{"compound": "cubic WO3", "method": "GGA-PBE", "remark": "doubtful: it includes the strain energy of another functional's geometry", "total-energy difference E − E_P4/ncc [meV/atom]": 25.42}